Simulation summary

Q: What does HSE06 give for the (100) surface of SrCo2PAs (space group I4mm) (5.7 Å film) (remark: doubtful: it includes the strain energy of another functional's geometry)?
A: The surface energy is 1.13 J/m².

Task: estimate the PBEsol result for the (10-11) surface of Nd2O2S (space group P-3m1) (9.0 Å film).
Answer: surface energy 1.29 J/m²

Q: What does PET-OMAD-S+D3(BJ) (machine-learned potential) give for the (11-20) surface of Hg3ZnTe4 (space group R3m) (4.5 Å film)?
A: The surface energy is 0.37 J/m².

Task: estimate the PET-OMat-S (machine-learned potential) result for CoRh (1 0 0) (space group I4_1/amd) (5.4 Å slab).
Answer: surface energy 2.39 J/m²

Q: What does HISS give for Ta3AsP2 (11-20) (space group P-6m2) (9.9 Å slab) (remark: doubtful: it includes the strain energy of another functional's geometry)?
A: The surface energy is 2.73 J/m².

Q: What does PBEsol give for the (001) surface of TaRu2 (space group I41/amd) (18.0 Å film)?
A: The surface energy is 2.99 J/m².

Q: What does r2SCAN give for FeCrSi (1 1 0) (space group F-43m) (5.6 Å slab) (remark: doubtful)?
A: The surface energy is 2.40 J/m².

Task: estimate the r2SCAN+rVV10 result for the (100) surface of Fe7Ir (space group I4/mmm) (8.0 Å film) (remark: doubtful: it includes the strain energy of another functional's geometry).
Answer: surface energy 2.84 J/m²